Calculated properties

Formula & Case & Functional & Remark & Result \\
\hline
dried amorphous SiO2, with strained, exposed Si and 1.4 free OH per nm² & C atom (bonded to 3 H and C) of intact adsorbed BuPO3H2, coverage 0.69 per nm² & r2SCAN ΔSCF on r2SCAN+rVV10 geometries & its lab check passed, but had no case like this; one small patch, and a learned potential made the glass; the surface is metastable, as it has a lower form; at best metastable, as a reacted form is lower & BE(C 1s) relative to E$_{vac}$ of the surface prior to adsorption (single-line experimental calibration) 290.83 eV \\
F-terminated Si(100)-(2×1) (one F per dimer atom) & C atom (in C4H10Ga; bonded to 3 H and C; one of 2 alike) of reacted GaEt3 (split into C4H10FGa (with F from the slab, with no bond to the surface) and C2H5 (on Si)), at a coverage of 0.85/nm² & r2SCAN ΔSCF on r2SCAN+rVV10 geometries & its lab check passed, but had no case like this; other products may be lower & BE(C 1s) relative to E$_{vac}$ of the surface prior to adsorption (single-line experimental calibration) 290.54 eV \\
hydroxylated monoclinic HfO$_2$ ($\bar{1}$11) facet with 2.3 terminal OH and 2.3 μ-OH groups per nm² & C atom (bonded to H and 2 C; one of 4 alike) of intact adsorbed benzotriazole, at a coverage of 0.76/nm² & r2SCAN ΔSCF on r2SCAN+rVV10 geometries & its lab check passed, but had no case like this & BE(C 1s) relative to E$_{vac}$ of the surface prior to adsorption (single-line experimental calibration) 290.38 eV \\
pristine TiN(100) & C atom (in C4F6; bonded to F and 2 C; one of 2 alike) of reacted octafluorocyclobutane (split into C4F6 (on Ti) and 2 × F (on Ti)), at a coverage of 0.86/nm² & PBEsol ΔSCF on r2SCAN+rVV10 geometries & its lab check passed, but had no case like this; other products may be lower; a charge-transfer final state, so the main line may lie higher & BE(C 1s) relative to the Fermi edge with single-line experimental calibration 287.81 eV \\
β-Si$_3$N$_4$(0001) termination carrying 6.0 NH$_2$ + 6.0 NH per nm² & C atom (in C10H24MoN3; bonded to N and 3 C; one of 2 alike) of the adsorbed product of the step N-H* + Mo(NtBu)2(NMe2)2 → N-Mo(NtBu)2(NMe2)* + HNMe2, at a coverage of 0.67/nm² & PBEsol ΔSCF on r2SCAN+rVV10 geometries & its lab check passed, but had no case like this; the product may have lower forms & BE(C 1s) relative to E$_{vac}$ of the surface prior to adsorption (single-line experimental calibration) 290.30 eV \\
amorphous Al$_2$O$_3$ bearing 7.2 OH groups per square nanometer & C atom (bonded to H, C and N; 1.0 Å above the adsorbate-free surface's top heavy atom) of intact adsorbed imidazole, at a coverage of 0.90/nm² & PBEsol ΔSCF on r2SCAN+rVV10 geometries & one small patch, and a learned potential made the glass; the surface is metastable, as it has a lower form & BE(C 1s) relative to E$_{vac}$ of the surface prior to adsorption (single-line experimental calibration) 291.45 eV \\
pristine molybdenum (110) substrate & C atom (bonded to H and 2 C, and to Mo of the surface) of intact adsorbed CoCp2, at a coverage of 0.89/nm² & RPBE ΔSCF on r2SCAN+rVV10 geometries & its lab check passed, but had no case like this; partly dissociated, with a bond stretched by over 18% & BE(C 1s) relative to the Fermi edge with single-line experimental calibration 283.77 eV \\
pristine ruthenium (0001) substrate & C atom (bonded to 3 H and N, and to Ru of the surface; one of 2 alike) of intact adsorbed Ta(NMe2)5, at a coverage of 0.99/nm² & r2SCAN ΔSCF on r2SCAN+rVV10 geometries & its lab check passed, but had no case like this; at best metastable, as a reacted form is lower & BE(C 1s) relative to the Fermi edge with single-line experimental calibration 285.15 eV \\
gaseous tetrakis(ethylmethylamido)zirconium (Zr(NEtMe)4) & C atom (bonded to 2 H, N and C; one of 4 alike), free molecule & HSE06 ΔSCF on r2SCAN+rVV10 geometries & its lab check passed, but lacked some of these elements & C 1s photoelectron peak position on a vacuum-referenced binding-energy scale calibrated with one experimental line 290.82 eV; ΔE$_B$(C 1s) relative to C bound to 4 H in CH$_4$(g) -0.02 eV \\
bare CoSi2(111), ending in a Si-Co-Si trilayer & C atom (in CH3Cl2Si; bonded to 3 H and Si) of reacted SiMeCl3 (split into CH3Cl2Si (on Co and Si) and Cl (on Co and Si)), coverage 0.91 per nm² & PBEsol ΔSCF on r2SCAN+rVV10 geometries & its lab check passed, but had no case like this; other products may be lower & BE(C 1s) relative to the Fermi edge with single-line experimental calibration 283.90 eV \\
pristine NiSi(010) in the Pnma setting with b as the smallest lattice parameter & C atom (bonded to 3 H and C) of intact adsorbed Pt(MeCp)Me3, at a coverage of 0.89/nm² & RPBE ΔSCF on r2SCAN+rVV10 geometries & its lab check passed, but had no case like this; the thin slab distorts; the surface is metastable, as it has a lower form; partly dissociated, with a bond stretched by over 18%; at best metastable, as a reacted form is lower; a charge-transfer final state, so the main line may lie higher & BE(C 1s) relative to the Fermi edge with single-line experimental calibration 285.28 eV \\
bare C54-TiSi2(001) & C atom (in CO; bonded to O, and to Ti of the surface) of reacted CoCp(CO)2 (split into C5H5Co (on Si and Ti), CO (on Ti) and CO (on Si and Ti)), coverage 0.64 per nm² & RPBE ΔSCF on r2SCAN+rVV10 geometries & its lab check passed, but had no case like this; the thin slab distorts; the surface is metastable, as it has a lower form; other products may be lower & BE(C 1s) relative to the Fermi edge with single-line experimental calibration 285.22 eV \\
pristine rhodium (111) substrate & C atom (in CO; bonded to O, and to 3 Rh of the surface) of the adsorbed product of the step Ru(dmbd)(CO)3 → Ru(dmbd)(CO)2* + CO* (dmbd = 2,3-dimethylbutadiene), at a coverage of 1.01/nm² & r2SCAN ΔSCF on r2SCAN+rVV10 geometries & its lab check passed, but had no case like this; the product may have lower forms & BE(C 1s) relative to the Fermi edge with single-line experimental calibration 285.25 eV \\
pristine NiAl(110) & C atom (bonded to H and C, and to Al and 2 Ni of the surface; one of 2 alike) of intact adsorbed C2H2, at a coverage of 1.08/nm² & RPBE ΔSCF on r2SCAN+rVV10 geometries & its lab check passed, but had no case like this & BE(C 1s) relative to the Fermi edge with single-line experimental calibration 283.57 eV \\
(2×2) phase of fcc-site O on Ir(111) at 1/4 ML coverage & C atom (bonded to 3 H and N; one of 8 alike) of intact adsorbed Hf(NMe2)4, at a coverage of 0.98/nm² & PBEsol ΔSCF on r2SCAN+rVV10 geometries & its lab check passed, but had no case like this & BE(C 1s) relative to the Fermi edge with single-line experimental calibration 284.41 eV \\
gaseous tetraethoxozirconium (Zr(OEt)4) & C atom (bonded to 3 H and C; one of 4 alike), free molecule & HSE06 ΔSCF on r2SCAN+rVV10 geometries & its lab check passed, but lacked some of these elements & C 1s photoelectron peak position on a vacuum-referenced binding-energy scale calibrated with one experimental line 290.34 eV; ΔE$_B$(C 1s) relative to C bound to 4 H in CH$_4$(g) -0.50 eV \\
(100)-oriented Si$_{0.5}$Ge$_{0.5}$ in the 2×1 dimer reconstruction with one chemisorbed H at every dimer atom & C atom (in C5H13AlO; bonded to 3 H and C; one of 2 alike) of reacted AlMe2(OiPr) (inserted into a surface Ge-Si bond), at a coverage of 0.82/nm² & r2SCAN ΔSCF on r2SCAN+rVV10 geometries & its lab check passed, but had no case like this; one random arrangement of the alloy; other products may be lower & BE(C 1s) relative to E$_{vac}$ of the surface prior to adsorption (single-line experimental calibration) 289.94 eV \\
gaseous N,N'-diisopropylacetamidine (HiPr-amd) & C atom (bonded to 3 H and C; C-C 1.53 Å; one of 2 alike), free molecule & PBEsol ΔSCF on r2SCAN+rVV10 geometries & - & C 1s photoelectron peak position on a vacuum-referenced binding-energy scale calibrated with one experimental line 290.12 eV; ΔE$_B$(C 1s) relative to C bound to 4 H in CH$_4$(g) -0.72 eV \\
gaseous butanol (BuOH) & C atom (bonded to 2 H and 2 C; C-C 1.52 Å), free molecule & HSE06 ΔSCF on r2SCAN+rVV10 geometries & - & C 1s photoelectron peak position on a vacuum-referenced binding-energy scale calibrated with one experimental line 290.41 eV; ΔE$_B$(C 1s) relative to C bound to 4 H in CH$_4$(g) -0.43 eV \\
gaseous tris(isopropylcyclopentadienyl)lanthanum (La(iPrCp)3) & C atom (bonded to H, 2 C and La; C-C 1.41 Å, C-La 2.83 Å; one of 6 alike), free molecule & PBEsol ΔSCF on r2SCAN+rVV10 geometries & its lab check passed, but lacked some of these elements & C 1s photoelectron peak position on a vacuum-referenced binding-energy scale calibrated with one experimental line 289.39 eV; ΔE$_B$(C 1s) relative to C bound to 4 H in CH$_4$(g) -1.45 eV \\
bare a-InGaZnO$_4$ & C atom (bonded to 2 C and N) of intact adsorbed aniline, at a coverage of 0.86/nm² & r2SCAN ΔSCF on r2SCAN+rVV10 geometries & its lab check passed, but had no case like this; one small patch, and a learned potential made the glass & BE(C 1s) relative to E$_{vac}$ of the surface prior to adsorption (single-line experimental calibration) 292.10 eV \\
bare Cu(111) & C atom (bonded to 3 H and O) of intact adsorbed SiMe3(OMe), coverage 1.14 per nm² & PBEsol ΔSCF on r2SCAN+rVV10 geometries & its lab check passed, but had no case like this & BE(C 1s) relative to the Fermi edge with single-line experimental calibration 286.00 eV \\
pristine RuAl(110) & C atom (in C5H5; bonded to H and 2 C, and to Ru of the surface; one of 5 alike) of reacted MgCp2 (split into C5H5Mg (on Al and Ru) and C5H5 (on Ru)), at a coverage of 1.00/nm² & PBEsol ΔSCF on r2SCAN+rVV10 geometries & its lab check passed, but had no case like this; other products may be lower & BE(C 1s) relative to the Fermi edge with single-line experimental calibration 284.43 eV \\
pristine tungsten (110) substrate & C atom (in C5H15N2Si; bonded to 3 H and N; one of 4 alike) of reacted SiMe2(NMe2)2 (split into C5H15N2Si (on W) and CH3 (on W)), at a coverage of 0.88/nm² & PBEsol ΔSCF on r2SCAN+rVV10 geometries & its lab check passed, but had no case like this; other products may be lower; the hole is probably overscreened in this small cell; a charge-transfer final state, so the main line may lie higher & BE(C 1s) relative to the Fermi edge with single-line experimental calibration 286.05 eV \\